At the PET-OMAD-S (machine-learned potential) level, cubic ordered ZnS0.25Se0.75 (space group P-43m) shows a cell volume per atom of 21.5 Å^3/atom.

At the r²SCAN+D3(BJ)-ATM level, tetragonal SnMgNa2Se4 (space group I-4) shows a frequency of the lowest Γ-point optical mode (negative values denote imaginary frequencies) of 56.32 cm^-1, an average high-frequency dielectric constant of 4.561, a directionally averaged long-wavelength refractive index of 2.136 and a refractive index difference ne − no of 0.001.

According to r2SCAN, monoclinic SnSi3GeO9 (space group C2) (remark: doubtful) has a harmonic mean of the directional hole effective masses of 4.321 mₑ.

According to PBEsol, rhombohedral ordered InP0.4Sb0.6 (space group R3m) has an enthalpy of formation of -0.07 eV atom⁻¹.

According to PBEsol, MgCd3S2Se2 (space group Fmm2) has a cell volume per atom of 25.8 Å^3/atom.

According to PBEsol, tetragonal Al2VNb (space group I4/mmm) (remark: without LO-TO splitting) has a highest-frequency Γ mode without LO–TO splitting of 351 cm^-1.

At the r2SCAN level, monoclinic ordered CuGaTe0.5Se1.5 (space group C2) shows a bulk modulus K of 63 GPa.

According to rigid-ion Morse (force field), orthorhombic ordered Ge0.5Si0.5O2 (space group Cmmm) (biaxially strained by -1% in the (001) plane) has a cell volume per atom of 8.8 Å^3/atom.

According to PBEsol, orthorhombic Cd6Te5S (space group I222) (remark: doubtful: the gap is so narrow that the bands may be crossed or inverted) has a calculated electronic band gap of 0.07 eV.

According to PBEsol, orthorhombic Co4YLa3 (space group Imm2) has a bulk modulus K of 79 GPa.

According to HSE06+D3, rhombohedral W2V2O11 (space group R-3m) (using the Ta2W2O11 cell parameters) has a calculated electronic band gap of 1.70 eV.

According to PBEsol, tetragonal ZnNiFe2C (space group P4/mmm) has a cell volume per atom of 10.3 Å^3/atom.

According to r2SCAN, cubic TaKF6 (space group Fm-3m) (using the TlTaF6 cell parameters) (remark: without LO-TO splitting) has a highest-frequency Γ mode without LO–TO splitting of 680 cm^-1.

According to r2SCAN, tetragonal CdBeGe2As4 (space group I-4) (+2% uniaxial strain parallel to [001]) has a cell volume per atom of 22.6 Å^3/atom.

At the r²SCAN+D4 level, trigonal Al4Ga2P3As3 (space group P3m1) shows a frequency of the lowest Γ-point optical mode (negative values denote imaginary frequencies) of 48.22 cm^-1, an average high-frequency dielectric constant of 8.459 and a directionally averaged long-wavelength refractive index of 2.908.

According to LDA+U, rhombohedral ZnSc2SiO6 (space group R3) has a bulk modulus K of 178 GPa.